Calculated properties

| crystal | system | theory | remark | core-level C 1s binding energy (from the vacuum level of the adsorbate-free surface, calibrated to one measured line) [eV] |
|---|---|---|---|---|
| hydroxylated monoclinic HfO2(-111), with 2.3 terminal OH and 2.3 bridging OH per nm² | C atom (bonded to 3 H and N; one of 6 alike) of intact adsorbed Al(NMe2)3, coverage 0.76 per nm² | r2SCAN ΔSCF on r2SCAN+rVV10 geometries | its lab check passed, but had no case like this | 289.70 |
| amorphous SiO2 with 4.1 OH groups/nm² | C atom (in C6H18N3Ta; bonded to 3 H and N; one of 6 alike) of the adsorbed product of the step O-H* + O-Ta(NMe2)4* → (O)2Ta(NMe2)3* + HNMe2 (earlier: Ta(NMe2)5 binds at O-H and loses NMe2 as HNMe2), coverage 0.69 per nm² | HSE06 ΔSCF on r2SCAN+rVV10 geometries | its lab check passed, but had no case like this; one small patch, and a learned potential made the glass; the surface is metastable, as it has a lower form; the product may have lower forms | 290.95 |